Simulation summary

r2SCAN gives TlAs (F-43m) a calculated bandgap energy of 0.00 eV.
r2SCAN predicts that the (101) surface of YHf3N4 (C2/m) has a work function φ of 1.84 eV.
r2SCAN+rVV10 gives Na₂Sn₄O₉ (P3̄c1, No. 165) a ΔE_f of -1.90 eV/atom.
r2SCAN+rVV10 predicts that Cd2MnTe3 (P3m1) has a d_33,max of 3.1 pC/N, an e_33,max of 0.11 C m⁻², a largest transverse piezoelectric stress coefficient e31,f of a film clamped in plane of 0.11 C m⁻², a hydrostatic piezoelectric strain constant of 0.1 pC/N, an algebraically smallest principal piezoelectric strain constant under a polar-axis field of -1.8 pC/N and a highest piezoelectric charge constant in shear of 5.2 pC/N.
r2SCAN gives Ga₂Ti₅N₃ (R3̄m, No. 166) a minimum over directions of the phonon-limited resistivity ρ at 300 K (r2SCAN, with SOC correction if any) of 51.96 micro-ohm cm.
r2SCAN predicts that Ti₁₀Ga₃Sb₃ (P6̄2m, No. 189) has an elastic shear modulus of 63 GPa and a Young's modulus (Y) of 162 GPa.
r2SCAN gives Sr₃Zn₂As₄ (C2/m, No. 12) a volume per atom of 25.0 Å^3/atom.
r2SCAN gives K₂Ga₂Sb₂O₇ (P3̄, No. 147) a volume per atom of 18.1 Å^3/atom.
r2SCAN+rVV10 gives Cd₃Zn₂TeSe₄ (Imm2, No. 44) a calculated minimum direct band gap of 0.83 eV.
r2SCAN predicts that NaInTi(PO₄)₂(SO₄) (Cc, No. 9) has a net magnetic moment μ of 0.00 μB/atom.
r2SCAN predicts that HfTi3C4 (Cmmm) has an E_p,mid/E_p,max of the three principal plasma energies of 0.98, a flat-surface absorptance averaged over the solar spectrum of 50 %, a visible light transmittance of a film 10 nm thick of 27 %, a LSPR quality factor −ε′/ε″ (λ = 633 nm) of 0.00, a reflectance R at λ = 633 nm of 47 % and an absolute reflectance anisotropy between polarizations at 633 nm of 0 points.
r2SCAN+rVV10 gives MgHg₃S₄ (P4̄3m, No. 215) an elastic shear modulus of 14 GPa and a Young's modulus (Y) of 40 GPa.